Simulation summary

- TaWCo6 in P-6m2: DFT (LDA) unit-cell edge length a 5.033 Å, cell parameter along the c axis 4.035 Å, crystallographic density D_x 13.48 g/cm^3, mean NN distance 2.433 Å, shortest W–X distance (X in the first shell) 2.516 Å, largest W–ligand distance in the first coordination shell 2.518 Å
- In4NPAs2 in Pm, no. 6, Pm-ordered, unlike-pair fraction 46%: PET-OMat-S (machine-learned potential) cell volume per atom 25.0 Å^3/atom
- In5AlP4As2 in P3m1: AM05 (remark: doubtful: it includes the strain energy of another functional's geometry) formation energy per atom -0.24 eV per atom
- SiBr4 in P21/c, no. 14, +0.5% equibiaxial strain in (100): HSE06@PBE computed band gap 5.34 eV
- CdMnSe2 in Pm, no. 6, +2% equibiaxial strain in (100): DFT-PBEsol cell volume per atom 26.2 Å^3/atom
- WPt in P4/mmm, no. 123: DFT-PBEsol lowest optical-branch frequency at the BZ center (negative for an imaginary mode) 111.3 cm-1
- ordered ZnSe0.2Te0.8 in R3m, no. 160: PET-OMAD-S (machine-learned potential) cell volume per atom 26.9 Å^3/atom
- TiSnSe4 in P2/m: rVV10 electronic DOS in a window of about ±0.2 eV centered on the Fermi energy 0.316 states/eV per atom